Calculated properties

Crystal  Symmetry  Case  Method  Remark  Hafnium-177 hyperfine interaction tensor eigenvalue closest to zero [MHz]  Principal component of A(¹⁷⁷Hf) with the second-largest magnitude [MHz]  ¹⁷⁷Hf A-tensor eigenvalue of largest magnitude [MHz]
HfZrO4  Pc  W on Hf's site next to a vacancy of O, polar orthorhombic phase, Hf and Zr in alternate (001) planes, charge -1, spin 1/2, on the O site with 1 Hf and 2 Zr at a mean 2.11 Å, about C1 symmetry, nucleus: Hf with 7 O at 2.04 to 2.25 Å, 3.43 Å from the atom with the most spin  DFT-HSE06  hardly checked against measurements for such a metal; this charge is never the stable one; the ground state is unsure; the isotropic part lacks core polarization  16.5  17.2  18.1
ferroelectric orthorhombic HfO2  -  Zr dopant on a Hf site adjacent to a Sc dopant on a Hf site, charge 0, spin 1/2, about C1 symmetry, nucleus: Hf with 7 O at 2.03 to 2.24 Å, 2.24 Å from the atom with the most spin  DFT-HSE06  the electron may be partly the host's own; the isotropic part lacks core polarization  -14.9  -15.7  -16.1